r²SCAN+rVV10 run on acetone adsorbed on bare monoclinic HfO2(-111), 0.76 intact molecules per nm² (remark: a bond of the surface opens) finished: shortest bond from adsorbate O to surface Hf = 1.97 Å, shortest bond from adsorbate C to surface O = 1.47 Å, largest change in C-O bond length on adsorption = 0.163 Å, largest change in C-C bond length on adsorption = 0.014 Å